Relaxed structures from a DFT study of these cases:
- P on Si's site with added H near the interface of Al2O3 on Si(001)
- P on Si's site near the interface of Al2O3 on Si(001)

They can include metastable forms and reference structures, such as a clean host or a free molecule. Learned potentials proposed many of the starting structures, and made any amorphous part.

A periodic cell (Al54H4O93PSi103, charge +1), relaxed in r2SCAN:
255
Lattice="10.8885 0 0 0 10.8885 0 0.0498 0.3116 31.9149" pbc="T T T"
O 1.453 4.241 0.039
O 4.031 7.089 0.113
Si 8.369 2.574 0.548
Si 0.237 5.291 0.524
Si 5.103 5.917 0.531
Si 6.004 10.425 0.491
Si 7.735 8.758 0.638
Si 10.693 0.433 0.679
Si 2.563 3.184 0.694
Si 3.039 8.252 0.716
Si 6.864 1.333 1.841
Si 1.379 6.958 1.808
Si 6.802 6.97 1.838
Si 9.564 4.162 1.872
Si 9.489 9.693 1.885
Si 1.429 1.546 1.955
Si 4.103 4.338 1.984
Si 4.311 9.677 1.999
Si 2.84 0.153 3.23
Si 5.513 2.835 3.15
Si 8.203 5.587 3.159
Si 0.03 8.311 3.172
Si 0.005 2.853 3.319
Si 2.705 5.657 3.311
Si 8.203 0.133 3.351
Si 5.54 8.265 3.371
Si 6.855 4.214 4.541
Si 1.415 9.672 4.548
Si 4.152 1.535 4.597
Si 1.379 4.244 4.642
Si 9.554 6.954 4.56
Si 9.565 1.5 4.683
Si 4.103 6.957 4.673
Si 6.875 9.638 4.708
Si 5.49 5.557 5.946
Si 0.072 0.125 5.963
Si 5.483 0.155 5.989
Si 2.768 2.872 5.964
Si 8.192 2.892 5.979
Si 0.017 5.611 5.97
Si 2.744 8.336 5.978
Si 8.241 8.277 6.013
Si 1.415 1.497 7.334
Si 6.847 1.518 7.347
Si 4.131 4.224 7.321
Si 9.556 4.249 7.343
Si 6.843 6.915 7.338
Si 1.395 6.964 7.336
Si 4.104 9.681 7.347
Si 9.605 9.666 7.335
Si 2.754 0.14 8.722
Si 8.233 0.143 8.681
Si 0.036 2.865 8.681
Si 5.478 2.879 8.692
Si 2.775 5.589 8.674
Si 8.204 5.587 8.726
Si 0.052 8.324 8.705
Si 5.476 8.298 8.682
Si 4.13 1.514 10.044
Si 1.405 4.231 10.027
Si 6.862 9.664 10.026
Si 9.568 1.506 10.073
Si 6.839 4.216 10.074
Si 4.13 6.932 10.065
Si 9.569 6.989 10.056
Si 1.385 9.666 10.097
Si 5.524 0.158 11.371
Si 2.75 2.85 11.384
Si 8.19 2.851 11.443
Si 0.044 5.614 11.365
Si 5.528 5.601 11.443
Si 2.755 8.284 11.417
Si 8.189 8.321 11.439
Si 0.024 0.156 11.471
Si 4.166 4.164 12.705
Si 9.538 4.297 12.706
Si 4.169 9.678 12.671
Si 1.412 1.517 12.802
Si 6.828 1.482 12.844
Si 1.372 6.932 12.78
Si 9.518 9.682 12.843
Si 6.899 6.951 12.853
Si 10.841 2.933 14.032
Si 2.813 5.511 14.015
Si 5.526 8.416 14.082
Si 2.844 10.982 14.061
Si 5.448 2.849 14.208
Si 8.271 5.569 14.233
Si 10.87 8.279 14.181
P 8.147 0.154 14.261
Si 4.14 6.979 15.265
Si 1.422 4.179 15.375
Si 1.43 9.672 15.378
Si 9.483 1.647 15.495
Si 4.064 1.459 15.575
Si 6.82 4.213 15.556
Si 9.603 6.934 15.687
Si 6.766 9.694 15.692
Si 0.414 0.574 16.43
Si 2.118 2.268 16.589
Si 2.669 8.141 16.629
Si 5.683 5.936 16.654
Si 0.516 5.801 16.769
Si 7.926 2.73 17.047
Si 8.01 8.121 17.013
Si 5.568 0.449 17.109
O 1.574 7.012 17.157
O 6.844 6.972 17.236
O 6.952 1.383 17.499
H 0.048 0.283 17.841
H 4.918 5.405 17.797
O 3.609 8.719 17.794
O 2.191 2.337 18.242
O 0.426 5.03 18.204
O 8.54 8.78 18.375
O 8.313 3.336 18.464
O 5.185 0.365 18.736
Al 1.617 0.85 19.316
Al 1.045 3.627 19.268
O 1.494 10.031 19.254
Al 7.024 0.871 19.431
Al 3.758 8.248 19.454
O 8.784 0.606 19.603
O 2.491 4.661 19.6
O 5.46 7.607 19.582
O 0.336 2.044 19.678
O 5.403 4.699 19.817
Al 1.168 6.049 19.766
O 7.927 5.605 19.852
Al 8.657 9.627 19.939
Al 6.262 6.141 20.049
O 2.261 7.473 19.988
O 10.699 7.211 20.086
Al 7.656 3.768 20.157
O 6.588 2.299 20.305
O 6.912 10.143 20.301
Al 0.87 8.786 20.352
Al 4.434 11.078 20.441
O 2.892 1.037 20.532
Al 9.834 1.587 20.641
Al 3.901 4.423 20.583
O 0.257 4.687 20.571
Al 9.138 6.614 20.709
O 4.296 9.379 20.705
O 10.185 9.633 20.801
Al 6.044 8.689 20.981
O 8.099 8.099 21.082
O 9.082 3.121 21.166
O 4.141 3.027 21.63
O 6.112 6.629 21.784
O 5.253 0.721 21.92
O 10.635 0.925 22.045
O 6.94 4.056 22.048
O 3.416 5.499 22.003
Al 2.804 1.923 22.072
Al 5.86 2.497 22.071
O 1.396 9.214 22.106
Al 10.463 4.424 22.163
O 9.095 5.675 22.235
O 1.522 3.14 22.356
Al 10.653 10.028 22.521
O 6.24 9.134 22.741
Al 4.663 6.465 22.761
O 7.383 1.665 22.899
Al 8.222 8.44 22.894
Al 6.688 10.927 22.92
Al 8.338 3.116 22.98
Al 2.187 4.651 22.986
O 0.734 5.611 23.058
Al 7.237 5.569 23.109
O 10.013 8.298 23.174
O 8.375 10.215 23.247
O 2.179 0.911 23.346
O 3.996 7.963 23.265
Al 2.443 8.774 23.412
Al 0.424 1.785 23.539
O 10.081 3.157 23.456
O 5.31 2.723 23.966
O 5.501 5.559 23.983
Al 10.919 6.993 23.959
O 7.669 7.143 23.96
O 10.759 10.823 24.247
O 7.962 4.341 24.312
Al 4.996 9.178 24.283
O 3.008 4.112 24.423
O 5.76 10.825 24.507
O 1.479 7.849 24.579
Al 4.768 4.195 24.713
O 3.228 9.776 24.706
Al 9.145 10.484 24.844
Al 2.176 0.446 25.101
Al 5.097 1.42 25.098
O 1.053 2.051 25.314
O 10.261 6.154 25.36
Al 8.881 5.056 25.599
O 5.721 8.282 25.647
O 3.469 1.579 25.711
Al 7.411 7.674 25.653
O 8.564 9.045 25.698
Al 2.326 3.164 25.864
O 8.573 0.612 26.188
Al 2.008 8.43 26.212
O 7.727 6.089 26.446
O 1.457 10.216 26.436
O 4.499 4.338 26.488
O 1.859 4.917 26.535
O 5.895 2.02 26.568
O 9.883 4.219 26.815
O 3.48 7.434 26.76
Al 0.292 5.737 26.918
Al 3.397 5.7 27.066
Al 7.371 1.37 27.184
O 0.808 7.513 27.188
Al 5.195 8.105 27.419
Al 8.24 9.748 27.367
O 2.736 2.894 27.744
Al 4.736 2.86 27.681
O 7.263 8.281 27.676
Al 0.422 10.858 27.74
Al 9.686 2.975 27.999
O 9.951 9.718 27.957
O 7.976 2.646 28.185
Al 7.624 6.581 28.174
O 7.064 10.883 28.217
O 10.629 1.515 28.338
O 5.665 6.539 28.266
O 4.691 9.422 28.378
O 9.447 6.878 28.529
Al 10.651 8.126 28.489
O 0.529 5.217 28.684
O 4.439 1.349 28.772
O 3.324 5.277 28.85
Al 1.918 4.188 28.896
O 1.806 10.933 28.935
Al 2.71 1.535 28.952
O 5.609 3.772 28.959
Al 5.462 10.75 29.117
O 7.968 5.219 29.3
Al 5.01 5.396 29.418
Al 7.29 3.632 29.534
Al 9.822 5.403 29.619
O 9.916 3.509 29.69
O 1.657 2.682 29.909
O 0.573 8.57 29.895
Al 10.858 2.066 30.18
Al 1.407 9.935 30.376
O 5.708 10.914 30.839
O 0.393 0.42 31.033
O 5.529 5.551 31.039
O 7.535 3.155 31.159
O 10.296 6.013 31.169
H 8.209 8.691 31.171
H 3.437 2.872 31.536
O 2.625 9.62 31.509
O 9.786 1.98 31.889

A periodic cell (Al54H4O93PSi103, charge +1), relaxed in r2SCAN:
255
Lattice="10.8885 0 0 0 10.8885 0 0.0498 0.3116 31.9149" pbc="T T T"
O 1.439 4.234 0.025
O 4.026 7.078 0.108
Si 0.223 5.278 0.519
Si 5.102 5.912 0.539
Si 6.001 10.4 0.497
Si 8.357 2.56 0.554
Si 7.734 8.738 0.628
Si 10.679 0.417 0.68
Si 2.554 3.175 0.67
Si 3.034 8.237 0.718
Si 6.856 1.312 1.838
Si 1.373 6.94 1.797
Si 6.804 6.955 1.833
Si 1.428 1.53 1.933
Si 9.559 4.143 1.869
Si 9.483 9.671 1.875
Si 4.094 4.32 1.967
Si 4.309 9.656 2
Si 5.504 2.818 3.132
Si 8.199 5.568 3.148
Si 2.834 0.137 3.213
Si 0.026 8.292 3.158
Si 8.199 0.11 3.338
Si 0.004 2.829 3.302
Si 2.699 5.636 3.294
Si 5.54 8.243 3.362
Si 6.849 4.193 4.52
Si 9.552 6.934 4.541
Si 1.412 9.653 4.527
Si 4.147 1.517 4.574
Si 1.376 4.221 4.62
Si 9.564 1.475 4.662
Si 4.101 6.932 4.653
Si 6.877 9.614 4.689
Si 0.07 0.101 5.942
Si 2.764 2.851 5.94
Si 8.187 2.867 5.949
Si 5.487 5.534 5.925
Si 0.016 5.588 5.942
Si 5.482 0.132 5.952
Si 2.744 8.314 5.95
Si 8.241 8.255 5.991
Si 1.413 1.475 7.307
Si 6.843 1.487 7.309
Si 4.127 4.199 7.293
Si 9.556 4.221 7.305
Si 1.398 6.937 7.302
Si 6.843 6.891 7.31
Si 9.605 9.639 7.309
Si 4.109 9.663 7.306
Si 8.23 0.119 8.644
Si 0.03 2.842 8.649
Si 2.772 5.564 8.643
Si 5.475 8.282 8.642
Si 2.761 0.115 8.679
Si 5.469 2.84 8.65
Si 8.208 5.556 8.683
Si 0.057 8.294 8.668
Si 4.117 1.491 10.014
Si 9.566 1.478 10.034
Si 1.398 4.208 9.995
Si 6.841 4.172 10.008
Si 4.13 6.917 10.017
Si 9.58 6.949 10.011
Si 1.401 9.637 10.042
Si 6.859 9.645 9.986
Si 5.514 0.136 11.331
Si 0.048 5.586 11.346
Si 0.047 0.125 11.402
Si 2.726 2.824 11.356
Si 8.186 2.828 11.398
Si 5.531 5.559 11.351
Si 2.752 8.258 11.378
Si 8.199 8.286 11.368
Si 4.154 4.167 12.628
Si 4.162 9.653 12.63
Si 9.543 4.254 12.675
Si 6.922 6.875 12.741
Si 9.566 9.628 12.746
Si 1.39 1.481 12.78
Si 6.814 1.472 12.79
Si 1.38 6.91 12.76
Si 5.545 8.314 13.94
Si 10.798 2.88 14.039
Si 2.825 5.493 13.992
Si 2.832 10.953 14.031
Si 5.414 2.878 14.132
P 8.213 10.988 14.098
Si 8.291 5.553 14.184
Si 10.878 8.254 14.165
Si 4.156 6.976 15.238
Si 1.414 4.15 15.333
Si 7.003 9.463 15.4
Si 1.409 9.671 15.371
Si 3.998 1.521 15.48
Si 9.381 1.579 15.491
Si 6.796 4.26 15.484
Si 9.658 6.852 15.681
Si 0.367 0.567 16.448
O 6.139 10.317 16.48
Si 2.073 2.269 16.552
Si 2.682 8.142 16.604
Si 5.692 5.963 16.658
Si 0.575 5.754 16.766
Si 7.515 2.511 16.871
Si 5.684 0.902 16.98
Si 8.09 8.054 16.981
O 1.617 6.982 17.141
O 6.834 7.005 17.276
H 4.946 5.41 17.806
O 3.597 8.732 17.768
H 0.078 0.248 17.87
O 2.206 2.37 18.203
O 0.494 5.015 18.227
O 8.527 8.816 18.33
O 7.63 2.767 18.515
O 5.54 0.794 18.617
Al 1.153 3.637 19.304
Al 1.784 0.91 19.381
O 1.641 10.084 19.378
O 8.906 0.611 19.511
Al 7.214 1.133 19.46
Al 3.659 8.533 19.478
O 2.582 4.696 19.642
O 0.456 2.057 19.777
O 7.886 5.589 19.799
Al 1.214 6.087 19.77
O 5.322 7.684 19.782
O 5.527 4.676 19.902
Al 8.667 9.677 19.901
O 2.259 7.559 20.018
Al 6.263 6.252 20.101
O 10.695 7.212 20.058
Al 7.28 3.776 20.236
Al 4.805 0.644 20.43
Al 0.868 8.814 20.382
O 6.971 10.353 20.353
O 3.126 1.291 20.462
O 4.404 9.796 20.476
Al 9.878 1.605 20.627
O 6.281 2.142 20.562
O 0.328 4.69 20.601
Al 9.096 6.642 20.629
Al 3.969 4.461 20.667
O 10.19 9.657 20.803
Al 5.974 8.97 20.912
O 8.838 2.998 20.995
O 8.068 8.144 21.012
O 4.202 3.171 21.841
O 6.184 6.52 21.863
O 3.442 5.583 22.026
O 10.562 0.942 22.11
Al 3.001 1.88 22.147
O 6.91 4.034 22.118
O 1.385 9.205 22.129
O 5.085 0.796 22.24
Al 10.506 4.64 22.182
O 9.082 5.722 22.168
Al 5.828 2.522 22.37
O 1.663 3.122 22.394
Al 10.655 10.028 22.556
O 6.213 9.192 22.703
Al 4.711 6.507 22.802
Al 8.376 3.122 22.883
Al 8.196 8.444 22.853
O 7.39 1.683 23.038
Al 2.256 4.669 23.006
Al 7.23 5.577 23.139
O 0.799 5.671 23.084
O 9.993 8.275 23.141
Al 6.683 10.952 23.059
O 10.127 3.261 23.247
O 4.007 8.02 23.235
O 2.147 0.872 23.293
O 8.364 10.198 23.323
Al 0.533 1.953 23.383
Al 2.43 8.779 23.437
Al 10.922 7.034 23.994
O 7.666 7.168 23.961
O 5.497 5.586 24.063
O 5.329 2.746 24.161
O 8.037 4.353 24.276
Al 4.955 9.2 24.327
O 10.839 10.66 24.306
O 3.016 4.162 24.489
O 1.48 7.857 24.614
O 5.764 10.801 24.639
O 3.187 9.774 24.742
Al 4.764 4.242 24.823
Al 9.198 10.429 24.897
Al 2.005 0.416 25.053
Al 5.006 1.376 25.197
O 0.979 2.113 25.204
O 10.265 6.154 25.37
Al 8.88 5.063 25.608
O 3.345 1.544 25.685
Al 7.398 7.673 25.656
O 5.699 8.261 25.651
O 8.586 9.004 25.758
Al 2.283 3.144 25.863
O 8.57 0.576 26.219
Al 1.997 8.444 26.249
O 7.707 6.081 26.445
O 1.415 10.217 26.481
O 4.496 4.346 26.579
O 1.839 4.898 26.593
O 5.811 1.954 26.663
O 9.872 4.214 26.821
O 3.46 7.428 26.789
Al 0.276 5.738 26.946
Al 3.374 5.699 27.121
Al 7.342 1.337 27.193
O 0.794 7.512 27.216
Al 5.184 8.096 27.435
Al 8.222 9.725 27.408
O 7.221 8.267 27.697
O 2.707 2.864 27.756
Al 4.701 2.853 27.76
Al 0.388 10.833 27.79
Al 9.657 2.961 27.995
O 9.923 9.699 28.026
O 7.944 2.639 28.167
Al 7.594 6.565 28.178
O 10.607 1.507 28.339
O 5.634 6.52 28.28
O 7.05 10.865 28.25
O 4.665 9.424 28.372
O 9.421 6.864 28.532
Al 10.634 8.104 28.526
O 0.498 5.212 28.711
O 4.395 1.339 28.84
Al 1.885 4.173 28.901
O 3.299 5.257 28.898
Al 2.667 1.514 28.978
O 5.59 3.756 29.014
O 1.777 10.907 28.966
Al 5.435 10.74 29.134
O 7.943 5.205 29.3
Al 4.994 5.384 29.448
Al 7.282 3.614 29.542
Al 9.789 5.388 29.628
O 9.874 3.492 29.689
O 1.614 2.67 29.918
O 0.563 8.528 29.935
Al 10.82 2.053 30.189
Al 1.383 9.908 30.402
O 5.698 10.884 30.85
O 0.359 0.396 31.032
O 5.546 5.552 31.052
O 7.522 3.137 31.166
O 10.259 5.998 31.179
H 8.203 8.674 31.158
H 3.428 2.875 31.508
O 2.615 9.617 31.524
O 9.774 1.968 31.892

A periodic cell (Al54H4O93PSi103, charge +1), relaxed in HSE06:
255
Lattice="10.8885 0 0 0 10.8885 0 0.0498 0.3116 31.9149" pbc="T T T"
O 1.426 4.227 0.092
O 4.011 7.087 0.139
Si 0.219 5.285 0.546
Si 5.09 5.92 0.54
Si 5.995 10.421 0.508
Si 8.364 2.577 0.557
Si 10.686 0.453 0.687
Si 2.543 3.179 0.73
Si 3.018 8.245 0.737
Si 7.725 8.763 0.672
Si 6.858 1.334 1.849
Si 1.365 6.952 1.829
Si 9.545 4.164 1.893
Si 6.785 6.973 1.858
Si 9.485 9.706 1.9
Si 1.412 1.548 1.99
Si 4.098 4.338 1.995
Si 4.296 9.676 2.01
Si 2.831 0.153 3.248
Si 5.509 2.836 3.16
Si 8.187 5.591 3.176
Si 0.022 8.317 3.186
Si 10.878 2.86 3.341
Si 2.7 5.656 3.325
Si 8.196 0.141 3.362
Si 5.527 8.27 3.385
Si 4.147 1.538 4.607
Si 6.845 4.215 4.555
Si 9.545 6.96 4.57
Si 1.408 9.672 4.562
Si 9.554 1.505 4.7
Si 1.373 4.247 4.656
Si 4.094 6.96 4.686
Si 6.869 9.643 4.716
Si 0.067 0.129 5.972
Si 5.479 0.159 5.997
Si 2.763 2.875 5.973
Si 8.184 2.897 5.992
Si 0.011 5.618 5.978
Si 5.483 5.561 5.955
Si 2.738 8.339 5.991
Si 8.235 8.283 6.021
Si 1.412 1.5 7.341
Si 4.125 4.227 7.328
Si 9.553 4.254 7.35
Si 6.839 6.918 7.343
Si 1.389 6.967 7.345
Si 9.6 9.67 7.34
Si 6.841 1.521 7.356
Si 4.101 9.685 7.353
Si 2.752 0.143 8.726
Si 8.231 0.148 8.684
Si 0.034 2.869 8.684
Si 5.473 2.884 8.697
Si 2.772 5.593 8.678
Si 8.202 5.593 8.729
Si 0.048 8.33 8.71
Si 5.474 8.303 8.685
Si 4.128 1.517 10.047
Si 1.404 4.234 10.028
Si 6.862 9.668 10.026
Si 9.568 1.51 10.074
Si 6.837 4.221 10.074
Si 4.129 6.937 10.066
Si 9.567 6.994 10.058
Si 1.383 9.671 10.1
Si 5.525 0.161 11.368
Si 2.748 2.854 11.385
Si 8.19 2.857 11.439
Si 0.046 5.619 11.361
Si 5.528 5.607 11.441
Si 2.755 8.289 11.415
Si 8.188 8.326 11.438
Si 0.025 0.163 11.47
Si 4.166 4.169 12.7
Si 9.54 4.302 12.697
Si 4.172 9.682 12.666
Si 1.413 1.521 12.804
Si 6.83 1.487 12.839
Si 1.374 6.935 12.776
Si 6.901 6.955 12.849
Si 9.518 9.689 12.839
Si 10.839 2.938 14.024
Si 2.815 5.516 14.01
Si 5.529 8.42 14.076
Si 2.851 10.988 14.056
P 8.15 0.159 14.248
Si 5.451 2.857 14.199
Si 8.278 5.574 14.222
Si 10.873 8.283 14.172
Si 4.147 6.978 15.259
Si 1.419 4.183 15.363
Si 1.44 9.671 15.363
Si 9.484 1.648 15.481
Si 6.83 4.219 15.542
Si 4.069 1.468 15.565
Si 9.607 6.939 15.676
Si 6.776 9.703 15.675
Si 0.426 0.579 16.401
Si 2.116 2.274 16.569
Si 5.7 5.941 16.644
Si 2.672 8.137 16.619
Si 0.517 5.803 16.762
Si 7.93 2.733 17.034
Si 8.018 8.133 16.998
Si 5.583 0.46 17.091
O 1.571 7.015 17.129
O 6.849 6.99 17.212
O 6.962 1.386 17.483
H 0.066 0.293 17.814
H 4.958 5.4 17.796
O 3.598 8.706 17.794
O 2.167 2.34 18.222
O 0.436 5.04 18.201
O 8.543 8.79 18.359
O 8.309 3.337 18.451
O 5.2 0.371 18.715
Al 1.611 0.853 19.308
Al 1.042 3.627 19.265
O 1.474 10.037 19.263
Al 7.029 0.874 19.421
Al 3.745 8.245 19.454
O 8.784 0.601 19.602
O 2.482 4.657 19.616
O 5.443 7.594 19.605
O 0.336 2.044 19.68
O 5.383 4.702 19.819
Al 1.157 6.045 19.767
O 7.915 5.597 19.854
Al 8.652 9.623 19.93
O 2.246 7.473 19.984
Al 7.659 3.762 20.149
Al 6.252 6.131 20.07
O 10.689 7.204 20.089
O 6.586 2.299 20.293
O 6.912 10.143 20.286
Al 4.443 0.2 20.418
Al 0.857 8.783 20.352
O 2.901 1.047 20.51
Al 9.833 1.582 20.638
Al 3.891 4.42 20.595
O 0.247 4.681 20.566
Al 9.128 6.609 20.707
O 4.294 9.393 20.68
O 10.172 9.622 20.805
Al 6.035 8.702 20.967
O 8.087 8.094 21.073
O 9.075 3.113 21.156
O 4.139 3.021 21.635
O 6.116 6.608 21.8
O 5.255 0.722 21.902
O 10.629 0.915 22.039
O 6.939 4.048 22.045
O 3.414 5.493 22.017
Al 2.804 1.912 22.062
Al 5.861 2.493 22.063
O 1.382 9.2 22.108
Al 10.457 4.424 22.158
O 9.091 5.67 22.23
O 1.529 3.13 22.361
Al 10.643 10.021 22.521
O 6.229 9.133 22.726
Al 4.664 6.458 22.768
O 7.377 1.663 22.894
Al 8.212 8.433 22.886
Al 6.68 10.924 22.91
Al 8.335 3.113 22.967
Al 2.183 4.642 22.991
O 0.73 5.603 23.054
Al 7.232 5.563 23.107
O 10.003 8.292 23.177
O 8.362 10.207 23.243
O 2.169 0.894 23.328
O 3.992 7.96 23.257
O 10.079 3.148 23.437
Al 2.435 8.763 23.409
Al 0.425 1.777 23.525
O 5.308 2.721 23.966
O 5.498 5.551 23.99
Al 10.914 6.987 23.954
O 7.662 7.14 23.956
O 10.744 10.82 24.241
O 7.972 4.34 24.303
Al 4.987 9.174 24.275
O 2.999 4.125 24.44
O 5.744 10.821 24.489
O 1.475 7.839 24.576
Al 4.763 4.188 24.713
O 3.216 9.764 24.699
Al 9.133 10.472 24.837
Al 2.168 0.436 25.086
Al 5.097 1.415 25.092
O 1.058 2.042 25.298
O 10.274 6.138 25.358
Al 8.884 5.054 25.593
Al 7.404 7.672 25.649
O 5.715 8.285 25.641
O 3.465 1.565 25.682
O 8.56 9.034 25.69
Al 2.341 3.137 25.858
O 8.546 0.586 26.188
Al 2.005 8.424 26.207
O 7.736 6.09 26.438
O 1.46 10.212 26.438
O 4.51 4.331 26.486
O 5.887 2.003 26.571
O 1.864 4.881 26.595
O 9.879 4.214 26.813
O 3.478 7.427 26.755
Al 0.287 5.732 26.924
Al 3.417 5.694 27.067
Al 7.363 1.357 27.194
O 0.806 7.507 27.184
Al 5.202 8.105 27.419
Al 8.237 9.748 27.352
O 2.769 2.867 27.724
Al 4.747 2.856 27.691
O 7.261 8.277 27.66
Al 0.427 10.854 27.747
O 9.949 9.719 27.936
Al 9.682 2.974 28.001
O 7.974 2.637 28.183
Al 7.628 6.579 28.165
O 7.066 10.873 28.228
O 10.631 1.517 28.332
O 5.668 6.534 28.259
O 4.704 9.414 28.386
O 9.444 6.883 28.536
Al 10.645 8.131 28.477
O 0.517 5.22 28.686
O 4.449 1.345 28.791
Al 1.919 4.191 28.813
O 3.337 5.266 28.839
O 1.808 10.945 28.944
Al 2.721 1.54 28.956
O 5.621 3.772 28.964
Al 5.468 10.739 29.134
O 7.974 5.219 29.291
Al 5.017 5.395 29.419
Al 7.304 3.631 29.537
Al 9.823 5.406 29.624
O 9.909 3.505 29.687
O 1.662 2.707 29.871
O 0.557 8.606 29.873
Al 10.875 2.08 30.171
Al 1.4 9.95 30.385
O 5.71 10.898 30.855
O 0.404 0.45 31.045
O 5.514 5.569 31.041
O 7.539 3.168 31.167
O 10.294 6.001 31.18
H 8.204 8.693 31.21
O 2.591 9.605 31.533
H 3.388 2.852 31.564
O 9.784 1.994 31.901
